## gas-phase reaction MoO2(NH2)Br + NH3 → MoO2(NH2)2 + HBr
ωB97M-V//ωB97X-D3(BJ) results
remark: this method missed its lab check on transition metals' reaction enthalpies
ΔH of reaction at 298 K: 61.9 kJ mol⁻¹
ΔG_r at 1 bar and 100 °C: 63.9 kJ mol⁻¹
ΔG_r at 1 bar and 200 °C: 64.1 kJ mol⁻¹
ΔG_r at 1 bar and 300 °C: 64.0 kJ mol⁻¹
ΔG_r at 1 bar and 400 °C: 63.7 kJ mol⁻¹

## the gas-phase ligand exchange Sn(N(CH3)2)4 + Zn(C2H5)2 → Sn(N(CH3)2)3(C2H5) + Zn(N(CH3)2)(C2H5)
PBE0-D3(BJ)//ωB97X-D3(BJ) results
remark: not checked against measurements
ΔH of reaction at 298 K: -23.1 kJ mol⁻¹

## the gas-phase ligand exchange Sn(N(CH3)2)4 + Al(CH3)3 → Sn(N(CH3)2)3(CH3) + Al(N(CH3)2)(CH3)2
PBE0-D3(BJ)//ωB97X-D3(BJ) results
remark: not checked against measurements
ΔH of reaction at 298 K: -81.1 kJ mol⁻¹

## gas-phase oxidative addition TaHCp2 + HBr → TaH2Cp2Br
ωB97M-V//ωB97X-D3(BJ) results
remark: this method missed its lab check on transition metals' reaction enthalpies; strong spin-orbit coupling is left out
ΔH of reaction at 298 K: -203.0 kJ mol⁻¹
ΔG_r at 1 bar and 100 °C: -138.0 kJ mol⁻¹
ΔG_r at 1 bar and 200 °C: -120.2 kJ mol⁻¹
ΔG_r at 1 bar and 300 °C: -102.3 kJ mol⁻¹
ΔG_r at 1 bar and 400 °C: -84.4 kJ mol⁻¹

## gas-phase reaction InF3 + CH3SH → In(CH3S)F2 + HF
PBE0-D3(BJ)//ωB97X-D3(BJ) results
ΔH of reaction at 298 K: -53.3 kJ mol⁻¹

## gas-phase reaction SiH(CH3)2(OH) + H2O → SiH(CH3)(OH)2 + CH4
r2SCAN-D4//ωB97X-D3(BJ) results
ΔH of reaction at 298 K: -115.7 kJ mol⁻¹

## gas-phase ligand exchange Mo(CH2CHCH2)Cp(CO)2 + Al(C2H5)3 → Mo(C2H5)Cp(CO)2 + Al(CH2CHCH2)(C2H5)2
r2SCAN-D4//ωB97X-D3(BJ) results
remark: not checked against measurements
ΔH of reaction at 298 K: 79.4 kJ mol⁻¹

## gas-phase reaction Ta(OH)2Br3 + H2O → Ta(OH)3Br2 + HBr
PBE0-D3(BJ)//ωB97X-D3(BJ) results
remark: the same calculation in ωB97M-V missed its lab check on transition metals' reaction enthalpies
ΔH of reaction at 298 K: 4.6 kJ mol⁻¹

## the gas-phase silylation Sn(N(CH3)2)4 + SiH4 → Sn(N(CH3)2)3(SiH3) + HN(CH3)2
PW6B95-D3(BJ)//ωB97X-D3(BJ) results
remark: not checked against measurements
ΔH of reaction at 298 K: -24.1 kJ mol⁻¹

## gas-phase ligand-exchange reaction Hf(CH3)2F2 + Al(CH3)3 → Hf(CH3)3F + Al(CH3)2F
r2SCAN-D4//ωB97X-D3(BJ) results
remark: not checked against measurements
ΔH of reaction at 298 K: 35.5 kJ mol⁻¹

## gas-phase reaction Mo(CH2CHCH2)4 + HCl → Mo(CH2CHCH2)3Cl + CH3CHCH2
PW6B95-D3(BJ)//ωB97X-D3(BJ) results
remark: the same calculation in ωB97M-V missed its lab check on transition metals' reaction enthalpies
ΔH of reaction at 298 K: -58.2 kJ mol⁻¹

## gas-phase reaction GeCl3OCH3 + CH3OH → GeCl2(OCH3)2 + HCl
ωB97M-V//ωB97X-D3(BJ) results
ΔH of reaction at 298 K: 18.4 kJ mol⁻¹
ΔG_r at 1 bar and 100 °C: 28.9 kJ mol⁻¹
ΔG_r at 1 bar and 200 °C: 32.0 kJ mol⁻¹
ΔG_r at 1 bar and 300 °C: 35.0 kJ mol⁻¹
ΔG_r at 1 bar and 400 °C: 38.0 kJ mol⁻¹

## gas-phase reaction MoF6 + Si(NH2)4 → Mo(NHSi(NH2)3)F5 + HF, second reactant: a molecular model of an amino group; surface modeled: silicon nitride
ωB97M-V//ωB97X-D3(BJ) results
remark: not checked against measurements; the new group bends back onto the metal, which a surface may not allow
ΔH of reaction at 298 K: 2.4 kJ mol⁻¹
ΔG_r at 1 bar and 100 °C: 14.3 kJ mol⁻¹
ΔG_r at 1 bar and 200 °C: 17.8 kJ mol⁻¹
ΔG_r at 1 bar and 300 °C: 21.3 kJ mol⁻¹
ΔG_r at 1 bar and 400 °C: 24.8 kJ mol⁻¹

## gas-phase reaction Hf(OH)2Cl2 + H2O → Hf(OH)3Cl + HCl
ωB97M-V//ωB97X-D3(BJ) results
remark: this method missed its lab check on transition metals' reaction enthalpies
ΔH of reaction at 298 K: 27.8 kJ mol⁻¹
ΔG_r at 1 bar and 100 °C: 25.8 kJ mol⁻¹
ΔG_r at 1 bar and 200 °C: 25.0 kJ mol⁻¹
ΔG_r at 1 bar and 300 °C: 24.0 kJ mol⁻¹
ΔG_r at 1 bar and 400 °C: 22.8 kJ mol⁻¹

## gas-phase reaction BClI2 + HI → BI3 + HCl
ωB97M-V//ωB97X-D3(BJ) results
ΔH of reaction at 298 K: 27.6 kJ mol⁻¹
ΔG_r at 1 bar and 100 °C: 31.8 kJ mol⁻¹
ΔG_r at 1 bar and 200 °C: 33.1 kJ mol⁻¹
ΔG_r at 1 bar and 300 °C: 34.5 kJ mol⁻¹
ΔG_r at 1 bar and 400 °C: 35.8 kJ mol⁻¹

## gas-phase oxidative addition CoCp(CO) + HBr → CoHCpBr(CO)
CCSD(T)//ωB97X-D3(BJ) results
remark: the same calculation in ωB97M-V missed its lab check on transition metals' reaction enthalpies; a species has a lower, rearranged form
ΔH of reaction at 298 K: -129.0 kJ mol⁻¹

## gas-phase reaction Ta(CH3)3ClF + HF → Ta(CH3)3F2 + HCl
ωB97M-V//ωB97X-D3(BJ) results
remark: this method missed its lab check on transition metals' reaction enthalpies
ΔH of reaction at 298 K: -36.6 kJ mol⁻¹
ΔG_r at 1 bar and 100 °C: -35.6 kJ mol⁻¹
ΔG_r at 1 bar and 200 °C: -35.3 kJ mol⁻¹
ΔG_r at 1 bar and 300 °C: -34.9 kJ mol⁻¹
ΔG_r at 1 bar and 400 °C: -34.6 kJ mol⁻¹

## gas-phase reaction Ga(C2H5)2F + HF → Ga(C2H5)F2 + C2H6
CCSD(T)//ωB97X-D3(BJ) results
ΔH of reaction at 298 K: -99.9 kJ mol⁻¹

## the gas-phase silylation TaI5 + SiHCl3 → Ta(SiCl3)I4 + HI
PBE0-D3(BJ)//ωB97X-D3(BJ) results
remark: not checked against measurements; an atom bridges the metal and another atom in the product
ΔH of reaction at 298 K: 93.4 kJ mol⁻¹

## gas-phase ligand-exchange reaction GaF3 + BBr3 → GaBrF2 + BBr2F
ωB97M-V//ωB97X-D3(BJ) results
remark: not checked against measurements
ΔH of reaction at 298 K: -118.2 kJ mol⁻¹
ΔG_r at 1 bar and 100 °C: -124.9 kJ mol⁻¹
ΔG_r at 1 bar and 200 °C: -126.6 kJ mol⁻¹
ΔG_r at 1 bar and 300 °C: -128.3 kJ mol⁻¹
ΔG_r at 1 bar and 400 °C: -129.9 kJ mol⁻¹

## gas-phase reaction Ta(CH3)3Cl2 + HBr → Ta(CH3)2BrCl2 + CH4
r2SCAN-D4//ωB97X-D3(BJ) results
remark: the same calculation in ωB97M-V missed its lab check on transition metals' reaction enthalpies
ΔH of reaction at 298 K: -157.4 kJ mol⁻¹

## gas-phase protolysis Ni(tmeda)Cl2 + (CH3)2NNH2 → Ni(CH3N(CH3)NH)(tmeda)Cl + HCl, tmeda: tetramethylethylenediamine
ωB97M-V//ωB97X-D3(BJ) results
remark: this method missed its lab check on transition metals' reaction enthalpies; a ground state's spin is unsure
ΔH of reaction at 298 K: 129.3 kJ mol⁻¹
ΔG_r at 1 bar and 100 °C: 141.2 kJ mol⁻¹
ΔG_r at 1 bar and 200 °C: 144.9 kJ mol⁻¹
ΔG_r at 1 bar and 300 °C: 148.5 kJ mol⁻¹
ΔG_r at 1 bar and 400 °C: 152.1 kJ mol⁻¹

## the gas-phase oxidative addition Rh(C2H4)Cp + PH3 → RhH(C2H4)(PH2)Cp
PW6B95-D3(BJ)//ωB97X-D3(BJ) results
remark: the same calculation in ωB97M-V missed its lab check on transition metals' reaction enthalpies
ΔH of reaction at 298 K: -120.5 kJ mol⁻¹

## gas-phase ligand-exchange reaction Ir(CH2CHCH2)(CO)3 + Zn(C2H5)2 → Ir(C2H5)(CO)3 + Zn(CH2CHCH2)(C2H5)
r2SCAN-D4//ωB97X-D3(BJ) results
remark: not checked against measurements
ΔH of reaction at 298 K: 50.8 kJ mol⁻¹

## gas-phase reaction W(CH3)6 + HCOOH → W(HCOO)(CH3)5 + CH4
PW6B95-D3(BJ)//ωB97X-D3(BJ) results
remark: the same calculation in ωB97M-V missed its lab check on transition metals' reaction enthalpies
ΔH of reaction at 298 K: -155.2 kJ mol⁻¹

## gas-phase reaction HfI4 + HBr → HfBrI3 + HI
PW6B95-D3(BJ)//ωB97X-D3(BJ) results
remark: the same calculation in ωB97M-V missed its lab check on transition metals' reaction enthalpies
ΔH of reaction at 298 K: -12.3 kJ mol⁻¹

## the gas-phase abstraction Al(CH3)2Cl + O → Al(CH2)(CH3)Cl + OH
CCSD(T)//ωB97X-D3(BJ) results
ΔH of reaction at 298 K: -14.0 kJ mol⁻¹

## gas-phase reaction SiHCl3 + CH3SH → SiCl3SCH3 + H2
r2SCAN-D4//ωB97X-D3(BJ) results
ΔH of reaction at 298 K: -57.2 kJ mol⁻¹

## protonolysis reaction HfCl4 + CH3CH(CH3)OH → Hf(CH3CH(CH3)O)Cl3 + HCl in the gas phase
CCSD(T)//ωB97X-D3(BJ) results
remark: the same calculation in ωB97M-V missed its lab check on transition metals' reaction enthalpies
ΔH of reaction at 298 K: -15.6 kJ mol⁻¹

## gas-phase ligand-exchange reaction TiHF3 + BH3 → TiH2F2 + BH2F
PBE0-D3(BJ)//ωB97X-D3(BJ) results
remark: not checked against measurements
ΔH of reaction at 298 K: 68.0 kJ mol⁻¹

## gas-phase reaction MoO2(OH)Cl + H2O → MoO2(OH)2 + HCl
CCSD(T)//ωB97X-D3(BJ) results
remark: the same calculation in ωB97M-V missed its lab check on transition metals' reaction enthalpies
ΔH of reaction at 298 K: 29.2 kJ mol⁻¹

## vapor-phase oxidative addition (OA) step RhCl(PF3) + HF → RhHClF(PF3)
PW6B95-D3(BJ)//ωB97X-D3(BJ) results
remark: the same calculation in ωB97M-V missed its lab check on transition metals' reaction enthalpies
ΔH of reaction at 298 K: -33.7 kJ mol⁻¹